Calculated properties

r2SCAN+rVV10 predicts that perovskite CaTiO3 with 2 Hf for Ti in 8 formula units (one quasi-random cell, stress-free, space group P21, pseudocubic axes a ≤ b ≤ c) (remark: this method missed its lab check) has a frequency of the soft mode polarized along a of 57 cm⁻¹, an ω_soft (E ∥ b) of 94 cm⁻¹, a frequency of the soft mode polarized along c of 119 cm⁻¹, a Δε_soft/ε_ion along a of 0.89, a proportion of the ionic dielectric response along b arising from the soft phonon of 0.13 and a soft-mode share of the c-axis lattice permittivity of 0.30.
GGA-PBEsol gives rutile TiO2 ((101) film at -1% biaxial strain, space group P21/c, the ideal rutile cell's axes) (remark: the same calculation in r2SCAN+rVV10 missed its lab check; r2SCAN+rVV10 missed a lab check of how strain shifts anatase's soft mode; undoped rutile TiO2 comes out much too soft) a frequency of the soft mode polarized along a of 79 cm⁻¹, an ω_soft (E ∥ b) of 76 cm⁻¹, a frequency of the soft mode polarized along c of 79 cm⁻¹, a Δε_soft/ε_ion along a of 0.47, a proportion of the ionic dielectric response along b arising from the soft phonon of 0.12 and a soft-mode share of the c-axis lattice permittivity of 0.84.
GGA-PBEsol gives perovskite BaSnO3 ((110) film at +2% biaxial strain, space group Ibam, pseudocubic axes a ≤ b) (remark: the same calculation in r2SCAN+rVV10 missed its lab check; its symmetry isn't settled; r2SCAN+rVV10 missed a lab check of how strain shifts anatase's soft mode) a frequency of the soft mode polarized along a of 105 cm⁻¹, an ω_soft (E ∥ b) of 105 cm⁻¹ and a frequency of the soft mode polarized along c of 122 cm⁻¹.
GGA-PBEsol gives the Ruddlesden–Popper (RP) compound Sr2TiO4 ((001) film clamped to the lattice of LaNiO3, space group I4/mmm, the ideal Ruddlesden-Popper cell's axes a ≤ b) (remark: the same calculation in r2SCAN+rVV10 missed its lab check; r2SCAN+rVV10 missed a lab check of how strain shifts anatase's soft mode) a frequency of the soft mode polarized along a of 164 cm⁻¹, an ω_soft (E ∥ b) of 164 cm⁻¹, a frequency of the soft mode polarized along c of 210 cm⁻¹, a Δε_soft/ε_ion along a of 0.46, a proportion of the ionic dielectric response along b arising from the soft phonon of 0.46 and a soft-mode share of the c-axis lattice permittivity of 0.36.
DFT-LDA gives the perovskite compound DyAlO3 (SG Pnma, σij = 0, pseudocubic a ≤ b ≤ c) (remark: the same calculation in r2SCAN+rVV10 missed its lab check) a frequency of the soft mode polarized along a of 218 cm⁻¹, an ω_soft (E ∥ b) of 220 cm⁻¹, a frequency of the soft mode polarized along c of 220 cm⁻¹, a Δε_soft/ε_ion along a of 0.62, a proportion of the ionic dielectric response along b arising from the soft phonon of 0.32 and a soft-mode share of the c-axis lattice permittivity of 0.32.
GGA-PBEsol predicts that the Ruddlesden–Popper (RP) compound Sr2TiO4 (+1% biaxially strained (001) film, I4/mmm structure, axes as in the high-symmetry RP parent cell, a ≤ b) (remark: the same calculation in r2SCAN+rVV10 missed its lab check; r2SCAN+rVV10 missed a lab check of how strain shifts anatase's soft mode) has a frequency of the soft mode polarized along a of 84 cm⁻¹, an ω_soft (E ∥ b) of 84 cm⁻¹, a frequency of the soft mode polarized along c of 212 cm⁻¹, a Δε_soft/ε_ion along a of 0.94, a proportion of the ionic dielectric response along b arising from the soft phonon of 0.94 and a soft-mode share of the c-axis lattice permittivity of 0.32.
GGA-PBEsol gives Sn-substituted anatase TiO2 (3 Sn on Ti sites per 8 formula units) (stress-free P2 structure, one SQS configuration, indexed on the ideal anatase cell with a ≤ b) (remark: the same calculation in r2SCAN+rVV10 missed its lab check) a frequency of the soft mode polarized along a of 50 cm⁻¹, an ω_soft (E ∥ b) of 50 cm⁻¹, a frequency of the soft mode polarized along c of 291 cm⁻¹, a Δε_soft/ε_ion along a of 0.10, a proportion of the ionic dielectric response along b arising from the soft phonon of 0.10 and a soft-mode share of the c-axis lattice permittivity of 0.28.
r2SCAN+rVV10 gives a perovskite-type SrTiO3/LaScO3 superlattice with (111) interfaces (3/1 cation monolayers per period, unstressed, P1 phase, a ≤ b ≤ c in pseudocubic notation) (remark: this method missed its lab check; the cell is polar, so this may be a frozen ferroelectric's response; its symmetry isn't settled; omits the quantum motion that keeps real SrTiO3 non-polar) a frequency of the soft mode polarized along a of 151 cm⁻¹, an ω_soft (E ∥ b) of 21 cm⁻¹, a frequency of the soft mode polarized along c of 176 cm⁻¹, a Δε_soft/ε_ion along a of 0.29, a proportion of the ionic dielectric response along b arising from the soft phonon of 0.12 and a soft-mode share of the c-axis lattice permittivity of 0.18.
DFT-LDA predicts that (Al, F) co-doped rutile TiO2 with 1 Al replacing Ti and 1 F replacing O in 8 formula units (film orientation: (001), biaxial strain: +2%, space group: Cm, configuration: lowest in energy found, axes: ideal rutile cell with a ≤ b) (remark: the same calculation in r2SCAN+rVV10 missed its lab check; the cell is polar, so this may be a frozen ferroelectric's response; r2SCAN+rVV10 missed a lab check of how strain shifts anatase's soft mode; undoped rutile TiO2 comes out much too soft) has a frequency of the soft mode polarized along a of 94 cm⁻¹, an ω_soft (E ∥ b) of 94 cm⁻¹, a frequency of the soft mode polarized along c of 111 cm⁻¹, a Δε_soft/ε_ion along a of 0.15, a proportion of the ionic dielectric response along b arising from the soft phonon of 0.15 and a soft-mode share of the c-axis lattice permittivity of 0.69.
DFT-LDA gives rutile TiO2 with 1 Be for Ti and 1 O vacancy in 8 formula units (lowest arrangement found, stress-free, space group P1, the ideal rutile cell's axes a ≤ b) (remark: the same calculation in r2SCAN+rVV10 missed its lab check; the cell is polar, so this may be a frozen ferroelectric's response; undoped rutile TiO2 comes out much too soft) a frequency of the soft mode polarized along a of 129 cm⁻¹, an ω_soft (E ∥ b) of 245 cm⁻¹, a frequency of the soft mode polarized along c of 146 cm⁻¹, a Δε_soft/ε_ion along a of 0.12, a proportion of the ionic dielectric response along b arising from the soft phonon of 0.20 and a soft-mode share of the c-axis lattice permittivity of 0.16.
GGA-PBEsol gives a periodic stack of TiO2 and SnO2 (001) layers sharing one rutile lattice (3 and 1 cation planes in turn, stress-free, space group Imma, the ideal rutile cell's axes a ≤ b) (remark: the same calculation in r2SCAN+rVV10 missed its lab check; undoped rutile TiO2 comes out much too soft) a frequency of the soft mode polarized along a of 74 cm⁻¹, an ω_soft (E ∥ b) of 74 cm⁻¹, a frequency of the soft mode polarized along c of 72 cm⁻¹, a Δε_soft/ε_ion along a of 0.71, a proportion of the ionic dielectric response along b arising from the soft phonon of 0.71 and a soft-mode share of the c-axis lattice permittivity of 0.78.
GGA-PBEsol gives perovskite SrTiO3 with 1 Sr substituting for Ti and 1 O vacancy per 8 formula units (stress-free P1 cell, most stable ordering found, pseudocubic frame with a ≤ b ≤ c) (remark: the same calculation in r2SCAN+rVV10 missed its lab check; the cell is polar, so this may be a frozen ferroelectric's response; omits the quantum motion that keeps real SrTiO3 non-polar) a frequency of the soft mode polarized along a of 239 cm⁻¹, an ω_soft (E ∥ b) of 196 cm⁻¹, a frequency of the soft mode polarized along c of 168 cm⁻¹, a Δε_soft/ε_ion along a of 0.12, a proportion of the ionic dielectric response along b arising from the soft phonon of 0.15 and a soft-mode share of the c-axis lattice permittivity of 0.18.
r2SCAN+rVV10 gives rock-salt MgO ((111) film at 0% biaxial strain, space group Fm-3m, pseudocubic axes a ≤ b ≤ c) (remark: this method missed its lab check; r2SCAN+rVV10 missed a lab check of how strain shifts anatase's soft mode) a frequency of the soft mode polarized along a of 412 cm⁻¹, an ω_soft (E ∥ b) of 412 cm⁻¹, a frequency of the soft mode polarized along c of 412 cm⁻¹, a Δε_soft/ε_ion along a of 0.67, a proportion of the ionic dielectric response along b arising from the soft phonon of 0.67 and a soft-mode share of the c-axis lattice permittivity of 0.67.
r2SCAN+rVV10 gives the perovskite compound LaLuO3 (SG Pnma, σij = 0, pseudocubic a ≤ b ≤ c) (remark: this method missed its lab check) a frequency of the soft mode polarized along a of 91 cm⁻¹, an ω_soft (E ∥ b) of 130 cm⁻¹, a frequency of the soft mode polarized along c of 130 cm⁻¹, a Δε_soft/ε_ion along a of 0.36, a proportion of the ionic dielectric response along b arising from the soft phonon of 0.20 and a soft-mode share of the c-axis lattice permittivity of 0.20.
r2SCAN+rVV10 gives rutile-phase TiO2 ((110) film strained 50% of the way to the lattice of SnO2, space group Ima2, the ideal rutile cell's axes a ≤ b) (remark: this method missed its lab check; the cell is polar, so this may be a frozen ferroelectric's response; r2SCAN+rVV10 missed a lab check of how strain shifts anatase's soft mode; undoped rutile TiO2 comes out much too soft) a frequency of the soft mode polarized along a of 120 cm⁻¹, an ω_soft (E ∥ b) of 120 cm⁻¹, a frequency of the soft mode polarized along c of 58 cm⁻¹, a Δε_soft/ε_ion along a of 0.61, a proportion of the ionic dielectric response along b arising from the soft phonon of 0.61 and a soft-mode share of the c-axis lattice permittivity of 0.86.
r2SCAN+rVV10 gives TiO2 in the rutile structure with Si occupying 1 of the Ti sites in 8 formula units (stress-free, space group C2/m, the ideal rutile cell's axes a ≤ b) (remark: this method missed its lab check; undoped rutile TiO2 comes out much too soft) a frequency of the soft mode polarized along a of 171 cm⁻¹, an ω_soft (E ∥ b) of 171 cm⁻¹, a frequency of the soft mode polarized along c of 125 cm⁻¹, a Δε_soft/ε_ion along a of 0.24, a proportion of the ionic dielectric response along b arising from the soft phonon of 0.24 and a soft-mode share of the c-axis lattice permittivity of 0.37.
r2SCAN+rVV10 predicts that rock-salt MgO with 4 Be for Mg in 16 formula units (one quasi-random cell, (111) film clamped to the lattice of NbN, space group P1, pseudocubic axes a ≤ b ≤ c) (remark: this method missed its lab check; the rock-salt cell is probably only metastable; the rock-salt cell is far from its ideal form; for one orientation of the dopants; r2SCAN+rVV10 missed a lab check of how strain shifts anatase's soft mode) has a frequency of the soft mode polarized along a of 656 cm⁻¹, an ω_soft (E ∥ b) of 180 cm⁻¹, a frequency of the soft mode polarized along c of 161 cm⁻¹, a Δε_soft/ε_ion along a of 0.13, a proportion of the ionic dielectric response along b arising from the soft phonon of 0.15 and a soft-mode share of the c-axis lattice permittivity of 0.12.
GGA-PBEsol predicts that Ti-site co-substituted SrTiO3 perovskite (1 Mg + 2 Ta, 4-f.u. cell) (stress-free P1 cell, most stable ordering found, pseudocubic frame with a ≤ b ≤ c) (remark: the same calculation in r2SCAN+rVV10 missed its lab check; omits the quantum motion that keeps real SrTiO3 non-polar) has a frequency of the soft mode polarized along a of 54 cm⁻¹, an ω_soft (E ∥ b) of 20 cm⁻¹, a frequency of the soft mode polarized along c of 20 cm⁻¹, a Δε_soft/ε_ion along a of 0.83, a proportion of the ionic dielectric response along b arising from the soft phonon of 0.95 and a soft-mode share of the c-axis lattice permittivity of 0.61.
DFT-LDA gives (Ca, F) co-doped rutile TiO2 with 1 Ca replacing Ti and 2 F replacing O in 16 formula units (energetically most favorable arrangement found, stress-free (P1), referred to the ideal rutile cell with a ≤ b) (remark: the same calculation in r2SCAN+rVV10 missed its lab check; the rutile cell can't hold a distortion that may lower it; the cell is polar, so this may be a frozen ferroelectric's response; undoped rutile TiO2 comes out much too soft) a frequency of the soft mode polarized along a of 68 cm⁻¹, an ω_soft (E ∥ b) of 79 cm⁻¹, a frequency of the soft mode polarized along c of 61 cm⁻¹, a Δε_soft/ε_ion along a of 0.21, a proportion of the ionic dielectric response along b arising from the soft phonon of 0.29 and a soft-mode share of the c-axis lattice permittivity of 0.38.
DFT-LDA gives Be-doped rock-salt MgO (1 Be replacing Mg in 16 formula units) (R3m film in (111) orientation, strained 0% along both in-plane directions, a ≤ b ≤ c in the pseudocubic basis) (remark: the same calculation in r2SCAN+rVV10 missed its lab check; r2SCAN+rVV10 missed a lab check of how strain shifts anatase's soft mode) a frequency of the soft mode polarized along a of 392 cm⁻¹, an ω_soft (E ∥ b) of 392 cm⁻¹, a frequency of the soft mode polarized along c of 392 cm⁻¹, a Δε_soft/ε_ion along a of 0.13, a proportion of the ionic dielectric response along b arising from the soft phonon of 0.12 and a soft-mode share of the c-axis lattice permittivity of 0.13.
DFT-LDA predicts that In-doped anatase TiO2 with 2 In on the Ti sublattice and 2 Li at interstitial sites per 8 f.u. (stress-free P1 structure, lowest-energy arrangement identified, parent anatase axes, a ≤ b) (remark: the same calculation in r2SCAN+rVV10 missed its lab check) has a frequency of the soft mode polarized along a of 230 cm⁻¹, an ω_soft (E ∥ b) of 321 cm⁻¹, a frequency of the soft mode polarized along c of 314 cm⁻¹, a Δε_soft/ε_ion along a of 0.21, a proportion of the ionic dielectric response along b arising from the soft phonon of 0.09 and a soft-mode share of the c-axis lattice permittivity of 0.16.
r2SCAN+rVV10 gives rutile-phase TiO2 ((110) film strained 25% of the way to the lattice of WO2, space group Imma, the ideal rutile cell's axes a ≤ b) (remark: this method missed its lab check; r2SCAN+rVV10 missed a lab check of how strain shifts anatase's soft mode; undoped rutile TiO2 comes out much too soft) a frequency of the soft mode polarized along a of 104 cm⁻¹, an ω_soft (E ∥ b) of 104 cm⁻¹, a frequency of the soft mode polarized along c of 100 cm⁻¹, a Δε_soft/ε_ion along a of 0.19, a proportion of the ionic dielectric response along b arising from the soft phonon of 0.19 and a soft-mode share of the c-axis lattice permittivity of 0.20.
DFT-LDA predicts that rutile-phase TiO2 containing 1 Ga and 1 Sb in place of Ti atoms per 8 formula units (most stable configuration found, fully relaxed cell, orthorhombic Imm2, parent rutile axes with a ≤ b) (remark: the same calculation in r2SCAN+rVV10 missed its lab check; undoped rutile TiO2 comes out much too soft) has a frequency of the soft mode polarized along a of 69 cm⁻¹, an ω_soft (E ∥ b) of 69 cm⁻¹, a frequency of the soft mode polarized along c of 112 cm⁻¹, a Δε_soft/ε_ion along a of 0.29, a proportion of the ionic dielectric response along b arising from the soft phonon of 0.29 and a soft-mode share of the c-axis lattice permittivity of 0.63.
GGA-PBEsol predicts that perovskite CaTiO3 ((001) film clamped to the lattice of SrVO3, space group P21/m, pseudocubic axes a ≤ b) (remark: the same calculation in r2SCAN+rVV10 missed its lab check; its symmetry isn't settled; r2SCAN+rVV10 missed a lab check of how strain shifts anatase's soft mode) has a frequency of the soft mode polarized along a of 22 cm⁻¹, an ω_soft (E ∥ b) of -14 cm⁻¹, a frequency of the soft mode polarized along c of 22 cm⁻¹, a Δε_soft/ε_ion along a of 0.98, a proportion of the ionic dielectric response along b arising from the soft phonon of 0.99 and a soft-mode share of the c-axis lattice permittivity of 0.48.
DFT-LDA predicts that a (001) rs-MgO/rs-BeO SL (2 and 1 cation planes in turn, stress-free, space group Cmc21, pseudocubic axes a ≤ b) (remark: the same calculation in r2SCAN+rVV10 missed its lab check; the rock-salt cell is probably only metastable; functionals give different forms of the rock-salt cell; functionals give different space groups) has a frequency of the soft mode polarized along a of 298 cm⁻¹, an ω_soft (E ∥ b) of 271 cm⁻¹, a frequency of the soft mode polarized along c of 189 cm⁻¹, a Δε_soft/ε_ion along a of 0.49, a proportion of the ionic dielectric response along b arising from the soft phonon of 0.45 and a soft-mode share of the c-axis lattice permittivity of 0.93.
DFT-LDA gives TiO2 (anatase, 12 f.u.) with 2 of the Ti sites occupied by In and 1 of the O sites vacant (stress-free P1 structure, lowest-energy arrangement identified, parent anatase axes, a ≤ b) (remark: the same calculation in r2SCAN+rVV10 missed its lab check) a frequency of the soft mode polarized along a of 262 cm⁻¹, an ω_soft (E ∥ b) of 89 cm⁻¹, a frequency of the soft mode polarized along c of 374 cm⁻¹, a Δε_soft/ε_ion along a of 0.12, a proportion of the ionic dielectric response along b arising from the soft phonon of 0.12 and a soft-mode share of the c-axis lattice permittivity of 0.11.
r2SCAN+rVV10 predicts that an anatase TiO2 supercell of 8 formula units with 1 Ga substituting for Ti and 1 Cl for O (stress-free P1 structure, lowest-energy arrangement identified, parent anatase axes, a ≤ b) (remark: this method missed its lab check) has a frequency of the soft mode polarized along a of 267 cm⁻¹, an ω_soft (E ∥ b) of 546 cm⁻¹, a frequency of the soft mode polarized along c of 380 cm⁻¹, a Δε_soft/ε_ion along a of 0.16, a proportion of the ionic dielectric response along b arising from the soft phonon of 0.11 and a soft-mode share of the c-axis lattice permittivity of 0.19.
DFT-LDA gives layered perovskite Sr2TiO4 (Ruddlesden-Popper) with 1 K in place of Sr and 1 Ta in place of Ti for every 4 formula units (lowest arrangement found, stress-free, space group Pmm2, the ideal Ruddlesden-Popper cell's axes a ≤ b) (remark: the same calculation in r2SCAN+rVV10 missed its lab check) a frequency of the soft mode polarized along a of 80 cm⁻¹, an ω_soft (E ∥ b) of 80 cm⁻¹, a frequency of the soft mode polarized along c of 236 cm⁻¹, a Δε_soft/ε_ion along a of 0.18, a proportion of the ionic dielectric response along b arising from the soft phonon of 0.18 and a soft-mode share of the c-axis lattice permittivity of 0.12.
DFT-LDA gives TiO2 in the rutile structure with Ti partially replaced by Sc and V (1 and 1, respectively, in 8 formula units) (energetically most favorable arrangement found, stress-free (P1), referred to the ideal rutile cell with a ≤ b) (remark: the same calculation in r2SCAN+rVV10 missed its lab check; the cell is polar, so this may be a frozen ferroelectric's response; undoped rutile TiO2 comes out much too soft) a frequency of the soft mode polarized along a of 211 cm⁻¹, an ω_soft (E ∥ b) of 99 cm⁻¹, a frequency of the soft mode polarized along c of 195 cm⁻¹, a Δε_soft/ε_ion along a of 0.47, a proportion of the ionic dielectric response along b arising from the soft phonon of 0.12 and a soft-mode share of the c-axis lattice permittivity of 0.22.
GGA-PBEsol gives rutile TiO2 with 2 Sc for Ti and 1 O vacancy in 8 formula units (lowest arrangement found, (110) film at -2% biaxial strain, space group Imm2, the ideal rutile cell's axes a ≤ b) (remark: the same calculation in r2SCAN+rVV10 missed its lab check; for one orientation of the dopants; r2SCAN+rVV10 missed a lab check of how strain shifts anatase's soft mode; undoped rutile TiO2 comes out much too soft) a frequency of the soft mode polarized along a of 198 cm⁻¹, an ω_soft (E ∥ b) of 198 cm⁻¹, a frequency of the soft mode polarized along c of 266 cm⁻¹, a Δε_soft/ε_ion along a of 0.12, a proportion of the ionic dielectric response along b arising from the soft phonon of 0.12 and a soft-mode share of the c-axis lattice permittivity of 0.12.
DFT-LDA predicts that Ba-doped SrTiO3 perovskite (3 Ba replacing Sr per 8 f.u.) (Cm (No. 8), single SQS cell at zero stress, a ≤ b ≤ c in the pseudocubic setting) (remark: the same calculation in r2SCAN+rVV10 missed its lab check; the cell is polar, so this may be a frozen ferroelectric's response; omits the quantum motion that keeps real SrTiO3 non-polar) has a frequency of the soft mode polarized along a of 72 cm⁻¹, an ω_soft (E ∥ b) of 80 cm⁻¹, a frequency of the soft mode polarized along c of 80 cm⁻¹, a Δε_soft/ε_ion along a of 0.25, a proportion of the ionic dielectric response along b arising from the soft phonon of 0.44 and a soft-mode share of the c-axis lattice permittivity of 0.44.
GGA-PBEsol predicts that a (110) superlattice of perovskite SrTiO3 and LaScO3 (1 and 1 cation planes in turn, stress-free, space group P21, pseudocubic axes a ≤ b) (remark: the same calculation in r2SCAN+rVV10 missed its lab check; the cell is polar, so this may be a frozen ferroelectric's response; omits the quantum motion that keeps real SrTiO3 non-polar) has a frequency of the soft mode polarized along a of 93 cm⁻¹, an ω_soft (E ∥ b) of 147 cm⁻¹, a frequency of the soft mode polarized along c of 141 cm⁻¹, a Δε_soft/ε_ion along a of 0.21, a proportion of the ionic dielectric response along b arising from the soft phonon of 0.30 and a soft-mode share of the c-axis lattice permittivity of 0.42.